Compound	Space group	Functional	Result
monoclinic CsSbSiS<sub>4</sub>	No. 11	r2SCAN+rVV10 shifted to the HSE06 gap	refractive index at long wavelengths 2.38; electronic permittivity 5.66; refractive index at 589 nm 2.56; birefringence at long wavelengths 0.076; birefringence at 589 nm 0.112; onset of direct absorption at 1 per μm 2.68 eV
rhombohedral uranium americium oxide (UAmO<sub>4</sub>)	No. 166	r2SCAN+U shifted to the HSE06 gap	refractive index at long wavelengths 2.40; electronic permittivity 5.74; refractive index at 589 nm 2.60; birefringence at long wavelengths 0.288; birefringence at 589 nm 0.421; onset of direct absorption at 1 per μm 2.63 eV
triclinic Cs<sub>2</sub>SbCl<sub>4</sub>F<sub>2</sub>	No. 2	r2SCAN+rVV10 shifted to the HSE06 gap	refractive index at long wavelengths 2.09; electronic permittivity 4.37; refractive index at 589 nm 1.66; birefringence at long wavelengths 0.911; birefringence at 589 nm 0.509; onset of direct absorption at 1 per μm 1.15 eV
monoclinic C<sub>6</sub>H<sub>5</sub>N<sub>5</sub>	No. 9	r2SCAN+rVV10 shifted to the HSE06 gap	refractive index at long wavelengths 1.88; electronic permittivity 3.55; refractive index at 589 nm 1.96; birefringence at long wavelengths 0.546; birefringence at 589 nm 0.626; Abbe number 15
chalcopyrite-type NaPN<sub>2</sub>	-	r2SCAN shifted to the HSE06 gap	refractive index at long wavelengths 1.91; electronic permittivity 3.65; refractive index at 589 nm 1.94; birefringence at long wavelengths 0.029; birefringence at 589 nm 0.031; Abbe number 47
Li2MnSiO4	Pc	r2SCAN+U shifted to the HSE06 gap	refractive index at long wavelengths 1.67; electronic permittivity 2.78; refractive index at 589 nm 1.69; birefringence at long wavelengths 0.012; birefringence at 589 nm 0.013; Abbe number 54
K4Tb3TmSe8	R-3m, No. 166	r2SCAN+rVV10 shifted to the HSE06 gap	refractive index at long wavelengths 2.29; electronic permittivity 5.23; refractive index at 589 nm 2.43; birefringence at long wavelengths 0.126; birefringence at 589 nm 0.175; onset of direct absorption at 1 per μm 3.47 eV
cubic rubidium potassium fluoride (Rb<sub>3</sub>KF<sub>4</sub>)	No. 221	r2SCAN shifted to the HSE06 gap	refractive index at long wavelengths 1.42; electronic permittivity 2.03; refractive index at 589 nm 1.43; Abbe number 94; onset of direct absorption at 1 per μm 7.79 eV; calculated onset above band gap 0.13 eV
triclinic C<sub>32</sub>H<sub>26</sub>O<sub>6</sub>	No. 2	r2SCAN+rVV10 shifted to the HSE06 gap	refractive index at long wavelengths 1.86; electronic permittivity 3.45; refractive index at 589 nm 1.94; birefringence at long wavelengths 0.426; birefringence at 589 nm 0.499; Abbe number 10
rhombohedral lithium terbium sulfide (LiTbS<sub>2</sub>)	No. 166	r2SCAN shifted to the HSE06 gap	refractive index at long wavelengths 2.32; electronic permittivity 5.40; refractive index at 589 nm 2.44; birefringence at long wavelengths 0.095; birefringence at 589 nm 0.115; Abbe number 15
orthorhombic LaAuOTe	No. 67	r2SCAN shifted to the HSE06 gap	refractive index at long wavelengths 2.87; electronic permittivity 8.26; refractive index at 589 nm 3.30; birefringence at long wavelengths 0.117; birefringence at 589 nm 0.279; onset of direct absorption at 1 per μm 2.19 eV
orthorhombic NH<sub>4</sub>FrF<sub>2</sub>	No. 62	r2SCAN shifted to the HSE06 gap	refractive index at long wavelengths 1.50; electronic permittivity 2.24; refractive index at 589 nm 1.51; birefringence at long wavelengths 0.012; birefringence at 589 nm 0.013; Abbe number 80